Computed values

GB diffusion of Au in the Σ5 (310)[001] symmetric tilt GB of fcc Rh; RPBE (remark: the same calculation in r2SCAN missed its lab check; may depend on the cell's width); activation energy for migration of the Au interstitial or interstitialcy along [001]: 0.84 eV; activation energy for migration of the Au interstitial or interstitialcy along [1-30]: 1.00 eV